DFT results

Calculations on the (010) surface of YHf5N6 in C2/m (4.8 Å film) with GGA-PBEsol yield a DOS within ~0.2 eV of E<sub>F</sub> of 0.580 states/eV per atom.
With HSEsol, we obtain for a (100) slab of tetragonal Ba<sub>2</sub>As in No. 139 (film thickness 9.8 Å) a DOS within ~0.2 eV of E<sub>F</sub> of 0.556 states/eV per atom.
Calculations on the (100) surface of Ba5Mg in C2/m (6.8 Å film) with HSE yield a DOS within ~0.2 eV of E<sub>F</sub> of 1.656 states/eV per atom.
Calculations on a (001) slab of tetragonal Ir<sub>4</sub>In<sub>2</sub>CaGe<sub>4</sub> in No. 121 (film thickness 13.1 Å) with vdW-DF3-opt1 yield a DOS within ~0.2 eV of E<sub>F</sub> of 0.432 states/eV per atom.
Calculations on a (010) slab of monoclinic Ga<sub>3</sub>Co<sub>7</sub> in No. 12 (film thickness 8.1 Å) with GGA-PBEsol yield a DOS within ~0.2 eV of E<sub>F</sub> of 1.117 states/eV per atom, a near-E<sub>F</sub> spin polarization of -59.95 % and a max. atomic spin moment m<sub>s</sub> of 1.859 Bohr magnetons.
Calculations on a (001) slab of tetragonal TaHfSi in No. 139 (film thickness 14.5 Å) with TASK yield a DOS within ~0.2 eV of E<sub>F</sub> of 0.413 states/eV per atom.
With LDA, we obtain for a (110) slab of tetragonal ZnZr<sub>4</sub>Mg in No. 123 (film thickness 6.6 Å) a DOS within ~0.2 eV of E<sub>F</sub> of 1.182 states/eV per atom.
With BLYP, we obtain for a (010)-oriented film of SnBa<sub>3</sub>Cl<sub>2</sub> (thickness ≈ 10 Å, indices referred to the ordered cell) a DOS within ~0.2 eV of E<sub>F</sub> of 0.321 states/eV per atom.